With rev-vdW-DF2//r²SCAN+rVV10, we obtain for the reaction AlCl* + 2 F* → Al vacancy + AlF2Cl(g) at a top Al atom (originally bonded to 5 F) on glassy AlF3 (surface area of 1.39 nm² per cell) (remark: not checked against measurements; one site of one small amorphous model) a ΔE_des of the etch product of 3.60 eV. Calculations on the reaction Al(hfac)3* + 3 H* (on O) → Al vacancy holding 3 H + Al(hfac)3(g) at a top Al atom (originally bonded to 3 O) on bare amorphous Al2O3 (1.11 nm² cell) with RPBE//r²SCAN+rVV10 (remark: not checked against measurements; a state may be metastable; crowded by its periodic images; one patch of a glass that a learned potential made) yield a ΔE_des of the etch product of -0.78 eV.